Simulation summary

According to ωB97M-V with measured sublimation enthalpies and rev-vdW-DF2's formation energy of the solid, the reaction 5 TiCpCl3(g) + 24 SiH2Cl2(g) → Ti5Si3(s) + 5 CpH(g) + 21 SiHCl3(g) + 11 H2(g) (remark: this method missed its lab check) has a 298 K reaction enthalpy of 0.10 eV.
At the harmonic transition-state theory on RPBE//rev-vdW-DF2 level, the reaction Ru(CH2CHCH2)2(cod)* → Ru(CH2CHCH2)2* + cod* on Ru(0001) precovered with 1.9 CH2CHCH2 per nm² (1.59 nm² cell, cod: 1,5-cyclooctadiene) (remark: DFT didn't follow the whole path; the saddle is mainly another motion than the bond's breaking; may be too fast, as any rise to the separated fragments isn't counted) shows a log10 of the reactive sticking coefficient at 300 °C, neglecting site blocking by the layer of -30.5.
At the HSE level, the Sc-Be pair (ScSi–BeSi) in 4H-SiC (4H polytype, charge -2, spin 1/2, on the hexagonal site of Si and the quasi-cubic site of Si, about Cs symmetry, nucleus: Si with 4 C at 1.83 to 1.90 Å, 1.83 Å from the atom with the most spin, mean of 2 alike) (remark: the isotropic part lacks core polarization) shows an isotropic ²⁹Si hyperfine parameter A$_{iso}$ of 31.0 MHz and a ²⁹Si anisotropic HFCC A$_{aniso}$ (A∥ = A$_{iso}$ + 2A_aniso) of 0.48 MHz.
According to r²SCAN, GaAlAs$_{2}$ (P-4m2) doped with silicon to 3.4×10²⁰ cm⁻³ (1.56% of the arsenic sites) (ordered alloy, neutral dopants in a periodic supercell, undoped r2SCAN lattice parameters, without SOC) (remark: the same calculation in HSE06 missed its lab check) has an optical band gap widening of the undoped host with the same number of holes in the rigid-band model of 0.169 eV, a m$_{opt}$ (pristine host, rigid-band model, equal hole density) of 0.467 m_e and an unscreened plasma energy of the undoped host in the rigid-band approximation at the same hole concentration of 1.00 eV.
According to HSE, the Na-N pair ($\mathrm{Na_{i}}$–$\mathrm{N_{O}}$) in alpha-quartz SiO$_{2}$ in P3$_{2}$21, No. 154 (charge +1, spin 1/2, about C1 symmetry, nucleus: Si with 3 O at 1.59 to 1.63 Å and 1 N at 1.72 Å, 1.72 Å from the atom with the most spin) (remark: the isotropic part lacks core polarization) has a smallest-magnitude principal value of the ²⁹Si hyperfine tensor of 36.7 MHz, a ²⁹Si principal hyperfine coupling constant (intermediate in magnitude) of 37.1 MHz and a ²⁹Si HF tensor principal value A$_{ii}$ (largest in magnitude) of 38.4 MHz.
According to r²SCAN+rVV10, a free-standing (111) film of 5 cation layers cut from polar orthorhombic (Pca21) HfO2 (polar axis c, with 1 × (3 O replaced by 2 N) on each face per 45 Å² cell) (remark: not checked against measurements) has a polar displacement of cations relative to anions at the film center, toward the positive surface of 0.065 Å.
At the LAK with a full core hole on r²SCAN geometries level, an O atom (neighbours Ga at 1.89 Å (which has 4 O), Ga at 1.98 Å (4 O), Ga at 1.98 Å (4 O), In at 2.57 Å (5 O); 2.51 Å from the defect) at an O vacancy (charge +2; the missing O was bonded to 2 In and 1 Ga; nearest metals Ga at 2.2 Å, In at 2.5 Å, In at 2.6 Å, Ga at 3.1 Å and In at 3.4 Å) in amorphous In-Ga-Zn oxide (In:Ga:Zn = 1:4:1) (1 eV broadening, energy scale calibrated to ZnO's measured peak) (remark: not checked against measurements; a learned potential made the glass) shows an absolute height of the 1st of 2 peaks in the oxygen K-edge absorption spectrum of 1.29 Mb and a σ$_{peak}$ (O K-edge, 2nd of 2 peaks) of 1.10 Mb.
According to rev-vdW-DF2, the reaction ScCp3* → Sc(cyclo[CCHCHCHCH])Cp2* + H* on Al/Sc-terminated Al3Sc(111) precovered with 15.3 Al per nm² (slab area 2.03 × 10⁻¹⁴ cm² per cell) (remark: this method missed its lab check on clean surfaces' barriers; the surface itself rearranges; the barrier may be too high, as the path starts above the reactants' lowest state; a lower path, on which other bonds change too, may exist; the barrier may be too low, as DFT didn't follow the whole path) has an energy barrier for the surface reaction from the adsorbed initial state of 0.95 eV.